First-principles data

| crystal | system | theory | remark | log10 of the pseudo-first-order Eyring rate constant per bond in s⁻¹ at 80 °C and 1 mol/L etchant |
|---|---|---|---|---|
| aqueous cleavage of the Hf-O bond of Hf(OH)3-OZr(OH)3 (a cluster model of doped or mixed HfO2) by F⁻ | plus 3 explicit H2O, etchant conc. 1 M, route beginning with attachment of the incoming group to the metal | LC-ωPBE-D3(BJ)/SMD//B3LYP-D4 | this method missed its lab check; the change with temperature is unreliable; the metal has fewer neighbors than in many solids, so may react far more easily than its film; the metal may hold too few waters; ωB97M-V's barriers on metals are below measured ones; forms with a further bridge, which can be much lower, were left out | 4.2 |